{"compound": "gaseous AsCl2(OtBu)", "system": "name: (tert-butoxy)dichloroarsine", "method": "ωB97M-V without VV10//ωB97X-D3(BJ)", "remark": "not checked against measurements", "static isotropic electronic polarizability α_iso [Å3]": 16.8}
{"compound": "bare Cu(110)", "system": "butanethiol adsorbed, 1.08 nm² cell", "method": "RPBE//r²SCAN+rVV10", "remark": "not checked against measurements", "molecular adsorption energy (negative if bound) [eV]": 0.05}
{"compound": "dissociation of adsorbed Ni(CH2CHCH2)(CH2CCH2) into adsorbed Ni(CH2CHCH2) and CH2CCH2 on the Si-terminated NiSi2(111) surface", "method": "rev-vdW-DF2", "remark": "this method missed its lab check", "activation energy (E_a) relative to the adsorbed reactant state [eV]": 0.66}
{"compound": "one hydrogen atom introduced into the amorphous Ir45Ta55 structure", "system": "in one cell, at the highest saddle of the easiest endless path, with nearby atoms Ir 1.70, Ta 1.86, Ta 1.86 Å away", "method": "r²SCAN", "remark": "a learned potential made the glass", "H net atomic charge (Bader partitioning) [e]": -0.46, "approximate V̄_H per atom [Å3]": 3.4, "maximum host-atom displacement (Ir atom) [Å]": 0.21}
{"compound": "clean (-111)-oriented slab of monoclinic ZrO2", "system": "etch step *ZrBr + HBr(g) → *ZrBr-Br + H (on 1 O) (HBr splitting its H-Br bond; once the site has reacted with 1 HBr), surface area of 1.33 nm² per cell", "method": "r²SCAN+rVV10", "remark": "not checked against measurements; a barrierless path may exist; a higher saddle may lie on the way; the saddle covers only a later part of the step", "forward barrier measured from an intermediate [eV]": 0.32, "E_TS relative to the separated reactants [eV]": -0.43}
{"compound": "rocksalt MgO", "system": "substitutional Sn impurity at the Mg site (Sn_Mg), q = 0", "method": "r²SCAN", "remark": "such values missed their lab check, which had only other elements; the frozen core may make Mg's shifts 10 to 20% too large", "initial-state Mg 2p BE shift vs. the perfect crystal (avg. of 9 atoms, 3.0 Å from defect center) [eV]": 0.15, "initial-state Mg 2p BE shift vs. the perfect crystal (avg. of 6 atoms, 4.3 Å from defect center) [eV]": -0.23}
{"compound": "diamond cubic Si", "system": "substitutional Ge paired with substitutional N (Ge_Si–N_Si), energetically preferred configuration in each charge state", "method": "r²SCAN", "lowest eigenvalue of the elastic dipole tensor in charge state 0 (positive for lattice expansion) [eV]": -15.7, "middle principal value of the elastic dipole tensor P_ij at q = 0 (positive = expands the crystal) [eV]": -15.7, "P_1 in the 0 charge state (elastic dipole principal values ordered P_1 ≥ P_2 ≥ P_3, positive for dilatation of the crystal) [eV]": 0.2}
{"compound": "second intermediate in the aqueous cleavage of the Si-N bond of Si(NH2)3-NH2 (a cluster model of silicon nitride) by F⁻ with NH4⁺", "system": "3 further explicit waters, etchant at 1 mol/L, its parts already together, associative path; at this point: adduct", "method": "ωB97M-V/SMD//B3LYP-D4", "Si–N(leaving group) Wiberg bond index": 0.42, "partial charge on the central Si from IAO population analysis [e]": 1.77, "charge of the departing N atom in the intrinsic atomic orbital basis [e]": -0.79, "Wiberg bond index of the newly formed Si–F bond": 0.48}